Simulation summary

Within rev-vdW-DF2, the reaction Ru(tmm)(CO)3* → Ru(CO)3* + tmm* on Ru(0001) precovered with 3.1 tmm per nm² (1.59 nm² cell, tmm: trimethylenemethane) (remark: this method missed its lab check on clean surfaces' barriers; only an estimate, as no saddle converged; it binds differently on the clean surface; the clean surface's value is doubtful) is found to have an energy of the transition state less that on the clean surface, both relative to the gas of 4.73 eV.